Calculated properties

According to PET-MAD-S 1.6 (machine-learned potential), B₂NP (R3m, #160) has an average volume per atom of 8.8 Å^3/atom.
At the PBE+D3(BJ) level, VHfSSe3 (P3m1) (+1% uniaxial strain along [11-20]) shows an average volume per atom of 21.1 Å^3/atom.